When ordered GeSe₀.₅S₀.₅ [Pmc2₁, no. 26] is calculated with strained cells' levels (r2SCAN, without spin-orbit coupling), the deformation potential constant for holes is 2.8 eV.
When the (001) facet of In₅Te₃ [Cmcm, no. 63] is calculated with r2SCAN+rVV10 (remark: perhaps lowered by a distortion), the γ_surf is 0.35 J m-2.
We ran r2SCAN+rVV10 on Hg₂GeSiP₄ [I4̄, no. 82] and found that its formation energy is -0.06 eV atom⁻¹.
We ran an optimally tuned hybrid with spin-orbit coupling on CsSb₂F₇ [C2/c, no. 15] and found that its calculated E_g is 7.46 eV.
We ran r2SCAN on stannite-type CuZn₂GaS₄ and found that its mass density is 4.27 g/cm3, its formation energy ΔE_cp relative to the most competing phases is 3 meV/atom and its cohesive energy is 3.53 eV atom⁻¹.
We ran r2SCAN on Bi12GaO20 [I23] and found that its modulus of rigidity (G) is 29 GPa and its elastic modulus (E) is 74 GPa.
When CaLaN₄ [P4/mmm, no. 123] is calculated with r2SCAN, the net spin moment is 0.00 μ_B/atom.
We ran an optimally tuned hybrid with spin-orbit coupling on Cs₄In₂S₅ [P1̄, no. 2] and found that its calculated E_g is 4.25 eV.